Computed values

| crystal | case | method | remark | result |
|---|---|---|---|---|
| clean (0001) face of Al2O3 in the alpha phase | surface Al atom (bonded to 3 O, and to Cl of the adsorbate; 0.3 Å above the adsorbate-free surface's top heavy atom) beside intact adsorbed SiHCl3, surface coverage 0.73 nm⁻² | PBEsol ΔSCF on r²SCAN+rVV10 geometries | its lab check passed, but had no case like this; at best metastable, as a reacted form is lower; a bond of the surface opens | ΔBE(Al 2p3/2) vs. the substrate peak -0.07 eV |
| AlN(10-10), with one NH2 on each top Al and one H on each top N | Al atom (in C2H7AlN; bonded to N and C, and to 2 N of the surface) of the adsorbed product of the step N-AlEt2* + NH3 → N-AlEt(NH2)* + C2H6 (earlier: AlEt3 monomer binds at N-H and loses Et as C2H6), coverage 1.08 per nm² | r²SCAN ΔSCF on r²SCAN+rVV10 geometries | its lab check passed, but had no case like this; the product may have lower forms | ΔBE(Al 2p3/2) vs. the substrate peak -0.20 eV; initial-state Al 2p3/2 chemical shift referenced to the substrate signal -0.56 eV; final-state component of the Al 2p3/2 CLS (referenced to the substrate line) 0.36 eV |